DFT results

compound	system	method	remark	log10(R_Mo(110)/R_Si3N4) for uptake at 250 °C	log10(R_Mo(110)/R_Si3N4) for uptake at 400 °C
uncovered Mo(110) vs. NH2/NH-terminated amorphous Si3N4 (4.3 and 4.3 per nm² respectively)	initial uptake of MoCl5 after the inhibitor methanesulfonic acid (100 Pa; a layer with a one-molecule gap in each cell wherever it stays), partial pressure of the precursor: 10 Pa	transition-state theory on optB88-vdW//r²SCAN+rVV10 (no better than guessing on published processes)	r2SCAN+rVV10 missed its lab check on sticking probabilities; first steps on ideal surfaces, not a film's selectivity; one patch of a glass that a learned potential made; the slab has a lower form; this approach missed its lab check on selectivity; uptake on Mo(110) is rough; uptake on Si3N4 is rough	4.5	4.0